amorphous ZrO2 on amorphous SiO2, O atom (bonded to 1 H at 0.96 Å, 1 Si at 1.67 Å and 1 Zr at 2.28 Å; bonded to the added H; 1.6 Å into the amorphous SiO2 from the interface) at interstitial H (charge +1; 2.0 Å into the amorphous SiO2 from the interface) in a stack
functional: PBEsol ΔSCF on HSE06 geometries
remark: atoms' shifts narrowly missed their lab check; one small model of the interface; includes this model's interface dipole
final-state contribution to the O 1s core-level shift relative to the mean line inside defect-free amorphous ZrO2: 1.75 eV

ZnO(0001) (wurtzite, hydroxylated, 5.6 bridging OH/nm²), surface O atom (bonded to 2 Zn, and to Zn of the adsorbate; 0.3 Å above the adsorbate-free surface's top heavy atom) beside the adsorbed product of the step O-ZnEt* + OH → O-Zn(OH)* + Et (earlier: ZnEt2 binds at O-H and loses Et as C2H6), coverage 0.92 per nm²
functional: r²SCAN ΔSCF on r²SCAN+rVV10 geometries
remark: its lab check passed, but had no case like this; the slab has an unscreened polarization field; the product may have lower forms
final-state contribution to the O 1s core-level shift relative to the substrate peak: 0.00 eV